Crystal & Symmetry & Case & Method & Remark & Result \\
\hline
InGaZnO4 (IGZO) & P2/m, #10 & N substituting for O (NO), Ga and Zn ordered in rows, charge +1, spin 1, on the O site with 2 Ga and 2 Zn at a mean 1.99 Å, about Cs symmetry, nucleus: N with 1 Ga at 1.95 Å and 2 Zn at 2.04 to 2.05 Å, part of the defect and with the most spin & DD-PBE0 on HSE06 geometries & this charge is never the stable one & isotropic ¹⁴N hfcc 17.4 MHz; b(¹⁴N) in A∥ = a + 2b -18.6 MHz; ¹⁴N quadrupole coupling constant e²qQ/h -5.12 MHz; Voronoi spin population of the atom 1.504 electrons \\
GaN (gallium(III) nitride) & - & Co substituting for Ga (CoGa), defect conc. 1E20/cm3, q = -1, 3 unpaired e⁻, excl. free-carrier scattering & HSE06 (partly with r²SCAN force constants) + T-matrix and Boltzmann transport & the same calculation in r2SCAN missed its lab check on dopants that give free carriers; the defect's scattering is probably a little low; leaves out scattering by the defect's spin or reorientation & lattice thermal conductivity perpendicular to the c axis at 300 K 199 W m⁻¹ K⁻¹; c-axis lattice thermal conductivity κL at 300 K 194 W m⁻¹ K⁻¹ \\
amorphous In-Ga-Zn oxide (In:Ga:Zn = 4:1:1) & - & In atom (bonded to 5 O; 2.75 Å from the defect) at an O vacancy holding one H (charge +1; as H on metal; the missing O was bonded to 4 In; nearest metals In at 2.0 Å, In at 2.1 Å, In at 2.2 Å, In at 2.8 Å and In at 3.7 Å) & HSE06 on r²SCAN geometries & such values missed their lab check, which had only other elements; a learned potential made the glass & ¹¹⁵In quadrupolar coupling constant C_Q -290 MHz \\
(111)-oriented CoSi2 with a bare surface ending in the atomic planes Si, Co, Si & - & N atom (bonded to 2 C and Zr) of intact adsorbed Zr(NEtMe)4, surface coverage 0.91 nm⁻² & RPBE ΔSCF on r²SCAN+rVV10 geometries & not checked against measurements; the hole is probably overscreened in this small cell & core-level N 1s binding-energy shift (relative to N bonded to 2 C and Zr in gaseous Zr(NEtMe)4, after adding the adsorbate-free surface's work function) 0.43 eV \\
Si + Y system (two neutral atoms in free space) & - & lowest-energy electronic solution found, vs. two non-interacting atoms & scalar-relativistic MP2 & not checked against measurements & V(r = 1.2 Å) 49.14 eV; V(r = 1.3 Å) 31.82 eV; V(r = 1.4 Å) 20.52 eV; V(r = 1.8 Å) 2.456 eV; V(r = 2 Å) -0.285 eV; V(r = 2.2 Å) -1.366 eV \\
a-Al2O3 with an OH site density of 7.2 sites/nm² & - & acetylacetone (enol) adsorbed, simulation cell cross-section 1.11 nm² & r²SCAN+rVV10 & one patch of a glass that a learned potential made; the slab has a lower form & nearest-neighbor distance from the molecule's O to surface Al 1.96 Å; nearest-neighbor distance from the molecule's O to surface H 1.96 Å; q_Bader of the adsorbed molecule -0.01 e \\
(Lu, Ta)-codoped t-ZrO2 (P42/nmc) with dopants on 12.5% and 12.5% of cation sites, respectively & - & 0 GPa, Zr24Lu4Ta4O64 quasirandom supercell, single configuration & DFT (LDA) & the same calculation in r2SCAN+rVV10 missed its lab check & ΔE relative to the polar Pca2_1 phase -1.9 meV per formula unit \\
the gas-phase reaction CH3CH2CCH → CH2CCH + CH3 & - & - & rev-vdW-DF2//PBE0-D3(BJ) & - & enthalpy of reaction at 298 K 311.6 kJ/mol \\
C6H5N3 binding to [Bi(H2O)8]³⁺ in water (giving [Bi(C6H5N3)(H2O)7]³⁺ + H2O) & - & ligand, in any protonation state: benzotriazole & ωB97M-V/SMD//B3LYP-D4 with 12 explicit outer waters & this method missed its lab check; the method's mean absolute error on like measurements is 1.8 log units & log10 of the stability constant at 25 °C -1.9; standard Gibbs energy of reaction (ΔrG°) at 25 °C 10.9 kJ/mol \\
Mo(110) (clean surface) & - & ordered monolayer of the amine C8H19N (R-NH2 → RNH2*, R = octyl), 3.58 × 10¹⁴ molecules/cm², 1 per cell & optB88-vdW on rev-vdW-DF2 geometries & not checked against measurements; noisy by about 0.05 eV & bare-surface work function Φ0 4.85 eV \\
RhCl3* → RhCl2* + Cl* on Rh(211) & - & - & rev-vdW-DF2 & it probably has a faster way to split & r(Rh···Cl) of the scissile bond in the transition structure 2.73 Å; magnitude of the imaginary frequency at the transition state in the rigid-slab approximation 20 cm⁻¹; Bader charge on the adsorbate in the transition state (net) -0.88 e; zero-point energy correction to the forward activation energy -0.01 eV \\
Al & Fm-3m & (7 -1 1) surface, unreconstructed, vicinal to (100) & RPBE on rescaled PBEsol geometries & not checked against measurements & specific surface energy 0.90 J m-2 \\
C-type dysprosia & - & N substituting for O (NO) & hybrid DFT (HSE06) & - & shortest N–O bond length, q = +3 1.26 Å; off-centre displacement of the N atom at charge +3 1.09 Å; shortest N–O bond length, q = +2 1.37 Å; off-centre displacement of the N atom at charge +2 0.96 Å; shortest N–Dy bond length, q = 0 2.29 Å; off-centre displacement of the N atom at charge 0 0.08 Å \\
wz-Al0.67Sc0.33N with a cation-site In concentration of 4.17% & - & 0 GPa, Al30Sc16In2N48 quasirandom supercell, single configuration & r²SCAN+rVV10 & - & c-axis longitudinal acoustic velocity with piezoelectric stiffening 8.50 km/s \\
bare (110) face of tungsten & - & full inhibitor layer of acetic acid (bound by AcOH → C2H3O2* + ½ H2), 1.48 nm² supercell, coverage of 7.4 molecules/nm² & r²SCAN+rVV10 & - & Φ 2.82 eV \\
Mo(CO)6 on the wurtzite ZnO(10-10) facet, hydroxylated with 3.0 terminal and 3.0 bridging OH per nm² and carrying 3.0 H2O per nm² & - & intact molecule, surface coverage 0.75 nm^-2 & r²SCAN+rVV10 & - & min. nonbonded d(O···Zn), O in adsorbate, Zn in surface 3.26 Å \\